Within r²SCAN, Ta2NbRh in Ama2 is found to have an absorption of a small sphere in water (400 to 700 nm) of 9.2 μm²/μm³ and an absorption of a small sphere in water (700 to 1350 nm) of 2.8 μm²/μm³.

Within r²SCAN, TiPdZn in P-3m1 is found to have a bulk modulus of 148 GPa.